| Crystal | Space group | Method | Result |
|---|---|---|---|
| Ca$_2$Pd$_3$Al intermetallic | #166 | DFT-r2SCAN | Ca-3d N(E$_F$) per eV per Ca atom 0.23; Pd-4d N(E$_F$) per eV per Pd atom 0.17; Al-3p N(E$_F$) per eV per Al atom 0.74 |
| Ca$_2$Pd$_4$Zn$_3$ intermetallic | #64 | DFT-r2SCAN | imaginary part of the interband dielectric function at 0.5 eV 103; imaginary part of the interband dielectric function at 0.75 eV 67; imaginary part of the interband dielectric function at 1 eV 43; imaginary part of the interband dielectric function at 1.25 eV 29; imaginary part of the interband dielectric function at 1.5 eV 21; imaginary part of the interband dielectric function at 2 eV 13 |